Q: What does HISS give for the (100) surface of Rh2PtIn [I4/mmm] (4.0 Å film)?
A: The work function is 4.9 eV.

Q: What does HSE give for the (110) surface of WRu2Zn [Fm-3m] (8.6 Å film)?
A: The work function is 4.8 eV.

Q: What does GGA-PBEsol give for the (010) surface of orthorhombic ZrCuGa [Pnma, #62] (8.3 Å film)?
A: The work function is 4.4 eV.

Task: estimate the HSE result for the (110) surface of L10 TaIr (4.0 Å film).
Answer: work function 4.4 eV

Task: estimate the LDA result for the (110) surface of HfZrTi2N4 [P4mm] (8.8 Å film).
Answer: work function 2.5 eV

Q: What does r²SCAN give for the (110) surface of orthorhombic NbPdSi [Pnma, #62] (8.1 Å film)?
A: The work function is 4.1 eV.

Q: What does r2SCAN+rVV10 give for the (100) surface of orthorhombic CrRu₃ [Imm2, #44] (5.3 Å film) (remark: doubtful: a missing or small moment may come from starting with too little spin, or none)?
A: The work function is 4.6 eV.

Q: What does WC give for the (100) surface of orthorhombic Pt₂SnBi [Pmmn, #59] (8.4 Å film)?
A: The work function is 4.4 eV.

Task: estimate the r²SCAN result for the (100) surface of tetragonal Y₅AuSe₄ [I4/m, #87] (9.0 Å film).
Answer: work function 2.8 eV

Task: estimate the r²SCAN result for the (010) surface of Nb11Mo [Cmmm] (6.9 Å film).
Answer: work function 4.7 eV

Task: estimate the HISS result for the (101̄0) surface of hexagonal Sr₂LaAg₆ [P6/mmm, #191] (14.2 Å film).
Answer: work function 3.1 eV

Task: estimate the rev-vdW-DF2 result for the (010) surface of HfZrGe2 [Pmc21] (16.0 Å film).
Answer: work function 4.0 eV

Q: What does SOGGA give for a (10-10) film of TiCoGe (about 10 Å thick (on the ordered crystal's own axes), with Pd for the outermost Co)?
A: The work function is 4.8 eV.

Q: What does r2SCAN+rVV10 give for the (110) surface of Hf4Mn [I4/m] (10.9 Å film)?
A: The work function is 3.9 eV.

Task: estimate the r2SCAN+SOC result for the (101̄0) surface of hexagonal LuIrAl [P6̄2m, #189] (6.0 Å film).
Answer: work function 3.6 eV

Q: What does HSE give for the (110) surface of tetragonal FePt₅ [P4/mmm, #123] (3.9 Å film) (remark: doubtful)?
A: The work function is 5.5 eV.

Q: What does MVS give for the (101̄0) surface of trigonal Ba₂MgSn₆ [P3̄m1, #164] (12.0 Å film)?
A: The work function is 2.8 eV.

Q: What does BEEF-vdW give for a (110) film of ScHfZn2 (about 9 Å thick)?
A: The work function is 4.2 eV.

Task: estimate the HSE12s result for the (101̄1) surface of rhombohedral Au₈AgZn₆ [R3̄, #148] (11.9 Å film) (remark: doubtful: the cells may differ in a second way, such as a distortion that only some of them made, so their differences needn't come from the stated change).
Answer: work function 4.4 eV

Q: What does r²SCAN give for the (010) surface of HfTi2N2 [Immm] (4.1 Å film)?
A: The work function is 2.9 eV.

Q: What does optB88-vdW give for the (111) surface of Sr2Ca6Ir [Fm-3m] (19.5 Å film)?
A: The work function is 1.5 eV.

Q: What does TASK give for the (112̄0) surface of trigonal Ni₂CuIn₂ [P3m1, #156] (8.4 Å film)?
A: The work function is 4.2 eV.

Q: What does r²SCAN give for the (100) surface of TaW4Mo4 [I4/mmm] (14.2 Å film)?
A: The work function is 4.1 eV.

Task: estimate the r²SCAN result for the (110) surface of tetragonal AuAg₄ [I4/mmm, #139] (6.1 Å film).
Answer: work function 4.4 eV